Computed values

With HSE06, we obtain for Fe6Ga4Si3Ge5 (space group Amm2) (remark: doubtful: it includes the strain energy of another functional's geometry) an energy of mixing from Fe3Ga2Si4 and Fe3Ga2Ge4 in the Cmcm structure of 136.9 meV/atom.